First-principles data

compound & space group & theory & remark & formation energy referenced to the Fm-3m phases of EuS and EuSe [meV/atom] \\
\hline
tetragonal Eu2SeS & No. 123 & MACE-MPA-0 (machine-learned potential) & - & 25.70 \\
Eu4SeS3 & Pm-3m & DFT (PBE) & doubtful: it includes the strain energy of another functional's geometry & 12.42 \\